Simulation summary

With PBEsol+DMFT, we obtain for CrTi8 in I4/mmm, tetragonal a largest long-lived d-shell local moment in the paramagnetic state of 0.352 Bohr magnetons, a largest instantaneous d-shell moment m_inst of 2.001 Bohr magnetons and a mass enhancement m*/m of 1.288.
With PBEsol+DMFT, we obtain for Ta3VC2P2 in P-3m1 a largest long-lived d-shell local moment in the paramagnetic state of 0.173 Bohr magnetons, a largest instantaneous d-shell moment m_inst of 1.796 Bohr magnetons and a mass enhancement m*/m of 1.102.
With PBEsol+DMFT, we obtain for Ru6Co in R-3m, rhombohedral a largest long-lived d-shell local moment in the paramagnetic state of 0.593 Bohr magnetons, a largest instantaneous d-shell moment m_inst of 1.632 Bohr magnetons and a mass enhancement m*/m of 1.401.
With PBEsol+DMFT, we obtain for Pt6RhMn in I4/mmm, tetragonal a largest long-lived d-shell local moment in the paramagnetic state of 4.136 Bohr magnetons and a largest instantaneous d-shell moment m_inst of 4.222 Bohr magnetons.
With PBEsol+DMFT, we obtain for CrFe5Pd2 in I4/mmm a largest long-lived d-shell local moment in the paramagnetic state of 1.514 Bohr magnetons, a largest instantaneous d-shell moment m_inst of 2.274 Bohr magnetons and a mass enhancement m*/m of 3.027.
With PBEsol+DMFT, we obtain for TlMnF6 in R-3 a largest long-lived d-shell local moment in the paramagnetic state of 3.080 Bohr magnetons and a largest instantaneous d-shell moment m_inst of 3.213 Bohr magnetons.
Calculations on BaCrV2O8 in P-3m1 (on the lattice of BaMoV2O8) with PBEsol+DMFT yield a largest long-lived d-shell local moment in the paramagnetic state of 1.940 Bohr magnetons and a largest instantaneous d-shell moment m_inst of 2.301 Bohr magnetons.
Calculations on Hf6VSb2 in P-62m with PBEsol+DMFT yield a largest long-lived d-shell local moment in the paramagnetic state of 0.277 Bohr magnetons, a largest instantaneous d-shell moment m_inst of 1.888 Bohr magnetons and a mass enhancement m*/m of 1.071.
Calculations on Ti2CrSiC4 in P3m1, trigonal (on the lattice of WTi2SiC4) with PBEsol+DMFT yield a largest long-lived d-shell local moment in the paramagnetic state of 1.673 Bohr magnetons and a largest instantaneous d-shell moment m_inst of 2.393 Bohr magnetons.
With PBEsol+DMFT, we obtain for CoRuNb in P6_3/mmc, hexagonal a largest long-lived d-shell local moment in the paramagnetic state of 0.153 Bohr magnetons, a largest instantaneous d-shell moment m_inst of 1.723 Bohr magnetons and a mass enhancement m*/m of 1.246.
With PBEsol+DMFT, we obtain for Zn3V in P6_3/mmc, hexagonal a largest long-lived d-shell local moment in the paramagnetic state of 2.585 Bohr magnetons and a largest instantaneous d-shell moment m_inst of 3.133 Bohr magnetons.
Calculations on HgCo2RhSc4 in R-3m, rhombohedral (-1.2% biaxial strain in the (0001) plane) with PBEsol+DMFT yield a largest long-lived d-shell local moment in the paramagnetic state of 0.357 Bohr magnetons, a largest instantaneous d-shell moment m_inst of 1.462 Bohr magnetons and a mass enhancement m*/m of 1.414.
With PBEsol+DMFT, we obtain for MnRu3Co2 in Amm2 a largest long-lived d-shell local moment in the paramagnetic state of 0.744 Bohr magnetons, a largest instantaneous d-shell moment m_inst of 2.261 Bohr magnetons and a mass enhancement m*/m of 1.533.
Calculations on CuCaO2 in Cmmm, orthorhombic with PBEsol+DMFT yield a largest long-lived d-shell local moment in the paramagnetic state of 0.780 Bohr magnetons and a largest instantaneous d-shell moment m_inst of 0.916 Bohr magnetons.
With PBEsol+DMFT, we obtain for CuAl2-type dichromium boride a largest long-lived d-shell local moment in the paramagnetic state of 0.184 Bohr magnetons, a largest instantaneous d-shell moment m_inst of 1.912 Bohr magnetons and a mass enhancement m*/m of 1.251.
With PBEsol+DMFT, we obtain for FeRuO4 in I41md (on the lattice of FeSbO4) a largest long-lived d-shell local moment in the paramagnetic state of 4.307 Bohr magnetons and a largest instantaneous d-shell moment m_inst of 4.393 Bohr magnetons.
With PBEsol+DMFT, we obtain for LaCoSb2 in P4/nmm a largest long-lived d-shell local moment in the paramagnetic state of 0.618 Bohr magnetons, a largest instantaneous d-shell moment m_inst of 1.480 Bohr magnetons and a mass enhancement m*/m of 2.109.
Calculations on Nb2LiNaS4 in P-3m1, trigonal with PBEsol+DMFT yield a largest long-lived d-shell local moment in the paramagnetic state of 0.000 Bohr magnetons and a largest instantaneous d-shell moment m_inst of 1.653 Bohr magnetons.
Calculations on SnMn3 in Pm-3n, cubic with PBEsol+DMFT (remark: not the ground state) yield a largest long-lived d-shell local moment in the paramagnetic state of 3.505 Bohr magnetons and a largest instantaneous d-shell moment m_inst of 3.656 Bohr magnetons.
With PBEsol+DMFT, we obtain for GeNbF6 in Fm-3m, cubic a largest long-lived d-shell local moment in the paramagnetic state of 0.925 Bohr magnetons and a largest instantaneous d-shell moment m_inst of 1.340 Bohr magnetons.
Calculations on Ru2BaSiP in I4mm, tetragonal with PBEsol+DMFT yield a largest long-lived d-shell local moment in the paramagnetic state of 0.071 Bohr magnetons, a largest instantaneous d-shell moment m_inst of 1.417 Bohr magnetons and a mass enhancement m*/m of 1.096.
With PBEsol+DMFT, we obtain for TiMg2SiN4 in Pmn2_1, orthorhombic a largest long-lived d-shell local moment in the paramagnetic state of 0.060 Bohr magnetons and a largest instantaneous d-shell moment m_inst of 1.304 Bohr magnetons.
With PBEsol+DMFT, we obtain for Ni5Co2Fe5 in C2/m, monoclinic a largest long-lived d-shell local moment in the paramagnetic state of 2.235 Bohr magnetons and a largest instantaneous d-shell moment m_inst of 2.585 Bohr magnetons.
Calculations on Cu2AgAlNi12 in P-1, triclinic (+1.5% biaxial strain in the (010) plane) with PBEsol+DMFT yield a largest long-lived d-shell local moment in the paramagnetic state of 0.324 Bohr magnetons, a largest instantaneous d-shell moment m_inst of 1.022 Bohr magnetons and a mass enhancement m*/m of 2.177.
Calculations on CrHf3Ta2N6 in C2/m, monoclinic (on the lattice of Ta2W3CrN6) with PBEsol+DMFT yield a largest long-lived d-shell local moment in the paramagnetic state of 0.229 Bohr magnetons, a largest instantaneous d-shell moment m_inst of 1.692 Bohr magnetons and a mass enhancement m*/m of 1.111.
With PBEsol+DMFT, we obtain for MnTl2SiSe4 in I-42m, tetragonal a largest long-lived d-shell local moment in the paramagnetic state of 4.808 Bohr magnetons and a largest instantaneous d-shell moment m_inst of 4.829 Bohr magnetons.
With PBEsol+DMFT, we obtain for InMnI3 in C2/m a largest long-lived d-shell local moment in the paramagnetic state of 4.853 Bohr magnetons and a largest instantaneous d-shell moment m_inst of 4.868 Bohr magnetons.
Calculations on BiIn2Ni2Pd2Sb in Pm, monoclinic with PBEsol+DMFT yield a largest long-lived d-shell local moment in the paramagnetic state of 0.085 Bohr magnetons, a largest instantaneous d-shell moment m_inst of 0.985 Bohr magnetons and a mass enhancement m*/m of 1.225.
With PBEsol+DMFT, we obtain for FeScC2 in Amm2, orthorhombic (+1.6% biaxial strain in the (001) plane, other dimensions held) a largest long-lived d-shell local moment in the paramagnetic state of 0.560 Bohr magnetons, a largest instantaneous d-shell moment m_inst of 1.806 Bohr magnetons and a mass enhancement m*/m of 1.565.
With PBEsol+DMFT, we obtain for molybdenum(VI) sulfide (MoS3) in P6_3, hexagonal a largest long-lived d-shell local moment in the paramagnetic state of 0.000 Bohr magnetons and a largest instantaneous d-shell moment m_inst of 1.747 Bohr magnetons.
With PBEsol+DMFT, we obtain for TiGeO4 in I-4, tetragonal a largest long-lived d-shell local moment in the paramagnetic state of 0.026 Bohr magnetons and a largest instantaneous d-shell moment m_inst of 1.202 Bohr magnetons.
Calculations on Nb2Hf2B3 in C2/m, monoclinic with PBEsol+DMFT yield a largest long-lived d-shell local moment in the paramagnetic state of 0.090 Bohr magnetons, a largest instantaneous d-shell moment m_inst of 1.673 Bohr magnetons and a mass enhancement m*/m of 1.044.